DFT results

[r2SCAN+rVV10] GaS2 (space group P-1), temperature: 300 K: lattice thermal conductivity within one 100 nm grain (a) = 8.1 W/(m K), lattice thermal conductivity within one 100 nm grain (b) = 0.98 W/(m K), lattice thermal conductivity within one 100 nm grain (c) = 4.8 W/(m K)
[r2SCAN] Bi2MgO4 (space group C2/m): rms displacement at 298 K (Bi, a) = 0.094 Å, rms displacement at 298 K (Bi, b) = 0.080 Å, rms displacement at 298 K (Bi, c) = 0.098 Å, rms displacement at 298 K (Mg, a) = 0.088 Å, rms displacement at 298 K (Mg, b) = 0.101 Å, rms displacement at 298 K (Mg, c) = 0.093 Å
[r2SCAN + SOC] Nb2PdS5 (space group C2/m), electron carriers (remark: The undoped crystal's own electrons and holes change the coefficient by 10 μV/K or more up to 10²⁰ per cm³ at 300 K, up to 10²¹ at 600 K and up to 10²¹ at 900 K, and the second set's often at heavier doping and lower temperature too. Those values, of which some even have their sign reversed, hang on the overlap, and on giving electrons and holes the same relaxation time. r2SCAN can close a real gap. HSE06 gives these bands no gap): highest power factor over relaxation time (300 K) = 2.0 ×10¹⁰ W/(m K² s), highest power factor over relaxation time (600 K) = 4.2 ×10¹⁰ W/(m K² s), highest power factor over relaxation time (900 K) = 5.5 ×10¹⁰ W/(m K² s)
[r2SCAN+rVV10] Cu2MoTe4 (space group I-42m) (remark: without LO-TO splitting): highest zone-center phonon = 277 cm-1
[r2SCAN+rVV10] lead cyanamide (space group Pnma): isochoric specific heat at 298 K = 0.287 J/(g K)
[r2SCAN] tin(II) oxide carbodiimide (space group Pccn): rms displacement at 298 K (O, a) = 0.150 Å, rms displacement at 298 K (O, b) = 0.101 Å, rms displacement at 298 K (O, c) = 0.099 Å, rms displacement at 298 K (N, a) = 0.151 Å, rms displacement at 298 K (N, b) = 0.127 Å, rms displacement at 298 K (N, c) = 0.127 Å
[HSE06 + SOC] Pt5GaP (space group P4/mmm), valence-band holes: Seebeck coefficient at 600 K (doping 1e+18 per cm³) = 2 μV/K, Seebeck coefficient at 600 K (doping 1e+19 per cm³) = 2 μV/K, Seebeck coefficient at 600 K (doping 1e+20 per cm³) = 3 μV/K, Seebeck coefficient at 600 K (doping 1e+21 per cm³) = 9 μV/K
[r2SCAN] AgSi2BO6 (space group C2/c), temperature: 300 K: cubic forces at classical thermal displacements percent of harmonic = 13, four phonon percent of heat carrying phonons scattering = 16, tunnelling percent of conductivity = 16